Q: What does DFT-r2SCAN give for a substitutional Ca impurity at the Ga site in zinc-blende GaAs?
A: The shortest Ca–As bond length, q = +1 is 2.76 angstrom, the displacement of Ca from the lattice site in charge state +1 is 1.14 angstrom, the shortest Ca–As bond length, q = 0 is 2.70 angstrom, the displacement of Ca from the lattice site in charge state 0 is 0.80 angstrom, the shortest Ca–As bond length, q = -1 is 2.66 angstrom and the displacement of Ca from the lattice site in charge state -1 is 0.34 angstrom.